Computed values

Pt₉InSn₂ (P4/mmm), neutral vacancy on the platinum sublattice (site 3 of 4), 24-atom cell, chemical potentials of the pure elements by DFT-HSE06 (remark: doubtful: it includes the strain energy of another functional's geometry) => formation enthalpy 1.45 eV
PuSbTe (P4/nmm) by DFT-HSE06 => computed band gap 0.00 eV